{"formula": "CuNa2As", "sg": "Cmcm", "xc": "PBE", "calculated band-gap energy [eV]": 0.65}
{"formula": "KNbS3", "sg": "Cmc21", "xc": "HSE06", "calculated band-gap energy [eV]": 1.54}